Computed values

## LiCaSn [P-6m2], r2SCAN structure
r²SCAN + Boltzmann transport with a constant mean free path results
remark: this method missed its lab check
295 K ordinary Hall coeff. (low field, B along a, − for electrons, + for holes): 15.2 ×10⁻¹⁰ m³/C
low-field ordinary Hall coefficient RH at 295 K for B ∥ c: 14.8 ×10⁻¹⁰ m³/C
295 K ordinary Hall coeff. (low field, avg. over directions, − for electrons, + for holes): 15.1 ×10⁻¹⁰ m³/C

## α-cristobalite SiO2(101) surface with 4.9 single silanol groups per nm², band of the Si-O stretch of OH bonded to Hf and Si (mixed with the motion of the slab's own bonds; one mode per cell) at the reacting site after the step O-H* + HfBr4 → O-HfBr3* + HBr, 1.6 nm² cell
r²SCAN+rVV10 results
remark: the product may have lower forms; less sure, as it couples to atoms that were held
weight of the assigned motion in the band: 65 %

## displacement of H2O from neutral [TiF4(H2O)2] by F⁻ in water to give the [TiF5(H2O)]⁻ anion
DLPNO-CCSD(T)/CBS//B3LYP-D4 plus ωB97M-V/SMD solvation with no outer waters results
remark: the same calculation in ωB97M-V/SMD missed its lab check; the method's mean absolute error on like measurements is 9.5 log units
log K for binding at 25 °C: 20.2

## HfO2/SiO2 (IL)/Si(001), added Br atom (bonded to 1 Si at 2.24 Å; 0.4 Å into the amorphous SiO2 from the Si/SiO2 interface at the channel's upper face) at a Si dangling bond (backed by two Si and one O) with added Br (charge 0; 0.2 Å into the Si from the Si/SiO2 interface at the channel's upper face) in a stack
HSE06 results
remark: one small model of the interface
net charge on Br from ground-state IAO population analysis: -0.20 e

## reaction Al(C2H5)(Cp)* → Al(C2H5)* + (Cp)* on Al/Co-terminated CoAl(110)
harmonic transition-state theory on optB88-vdW//rev-vdW-DF2 results
remark: the same calculation in rev-vdW-DF2 missed its lab check on barriers
log10 of the forward rate constant in s⁻¹ at 200 °C: 9.2
log10 of the forward rate constant in s⁻¹ at 300 °C: 10.0
log10 of the forward rate constant in s⁻¹ at 400 °C: 10.5
common logarithm of the rate constant of the back reaction in s⁻¹ per site, at 300 °C and unit coverages: 10.5

## In-Ga-Zn oxide (amorphous, 2:1:1 metal atomic ratio), In atom (neighbours O at 2.13, 2.16, 2.28, 2.29 and 2.39 Å; nearest metal Ga at 3.21 Å; 1.94 Å from the defect) with the most spin in its sphere at an O vacancy (charge +1; the missing O was bonded to 3 In and 1 Ga; nearest metals In at 1.9 Å, In at 2.0 Å, Ga at 2.4 Å, In at 2.8 Å and Zn at 3.3 Å)
LAK on r²SCAN geometries results
remark: a learned potential made the glass; it may ionize in a larger cell; this form is never the stable one in HSE06
s-like net spin within the atom's PAW radius: 0.138 electrons
np↑ − np↓ within the atomic PAW sphere: 0.067 electrons
d component of the site-projected spin magnetisation (PAW sphere): -0.001 electrons

## Al(acac)* → Al* + acac* on the Mo(111) surface, acac: acetylacetonate
r²SCAN+rVV10//rev-vdW-DF2 results
remark: this method puts whole depositions too far uphill
ΔE_rxn (species adsorbed separately): -0.19 eV

## rutile modification of TiO2, (111) film strained 25% of the way to the lattice of MoO2, space group C2/c, the ideal rutile cell's axes a ≤ b, single domain at 0 K and fixed strain
PBEsol results
remark: the same calculation in r2SCAN+rVV10 missed its lab check; undoped rutile TiO2 comes out much too soft
secant permittivity along the film normal between ±1 MV/cm: 291
through-thickness polarization induced by a 1 MV/cm field: 25.65 μC/cm2
stored energy density at an out-of-plane field of 1 MV/cm: 11.60 J/cm³

## InP:Cd (F-43m, N_Cd = 3.1×10²⁰ cm⁻³, 1.56% of In sites), periodic array of neutral dopants, at the undoped r2SCAN+rVV10 lattice, no spin-orbit coupling
r2SCAN results
remark: not checked against measurements
rigid-band Fermi energy measured downward from the valence band edge of the dopant-free host at matched hole density: 0.112 eV
density of states at the Fermi energy for a rigid-band model of the pristine host with equal hole density: 4.2e+21 per eV per cm³

## loss of CH3 from Al(CH3CH(CH2)CH3)(CH3)* to give Al(CH3CH(CH2)CH3)* and CH3* on the Al-terminated (110) surface of Al3Ti
harmonic transition-state theory on RPBE//rev-vdW-DF2 results
remark: no saddle, as the path falls straight to the products
log10 of the forward rate constant in s⁻¹ at 200 °C: 10.3
log10 of the forward rate constant in s⁻¹ at 300 °C: 10.6
log10 of the forward rate constant in s⁻¹ at 400 °C: 10.8
common logarithm of the rate constant of the back reaction in s⁻¹ per site, at 300 °C and unit coverages: 9.5

## the gas-phase reaction WF3(OH)3 → WF3(OH)2 + OH
PBE0-D3(BJ) results
remark: not checked against measurements
reaction enthalpy for bond cleavage at 298 K: 355.5 kJ mol⁻¹
entropy change of the reaction at 298 K and 1 bar: 171 J/(mol K)

## gas-phase dissociation BMe(OiPr) → B(OiPr) + CH3
ωB97M-V//ωB97X-D3(BJ) results
remark: not checked against measurements
BDE(0 K): 2.28 eV